Computed values

When the reaction N-H* + TiCl4 → N-TiCl3* + HCl (first ligand exchange) on GaN(10-10), with one NH2 on each top Ga and one H on each top N (0.99 nm² cell) is calculated with r²SCAN+rVV10, the newly formed Ti–N bond distance in the final state is 1.80 angstrom.